Computed values

Compound	Space group	Case	Theory	Result
Ag3CuF8	R-3m	Zn_Cu center, 1 in 4	r2SCAN+rVV10	calculated highest occupied to lowest unoccupied eigenvalue gap 0.000 eV
thortveitite-type Sc2Ge2O7	C2/m	Ce substituting for Sc, 1 in 6	DD-RSH-CAM	calculated highest occupied to lowest unoccupied eigenvalue gap 6.385 eV; total spin magnetic moment of the cell 1 Bohr magnetons; largest local magnetic moment (spin contribution) 0.942 Bohr magnetons